Ga$_{4}$Se$_{5}$S in Cm / MACE-MPA-0+D3(BJ) (machine-learned potential) / average volume per atom 22.7 A^3/atom
MoFe$_{2}$Ni intermetallic in P4/mmm, at 2.5 GPa / DFT (PBEsol) (remark: without LO-TO splitting) / ω$_{max}$(Γ) 265 cm⁻¹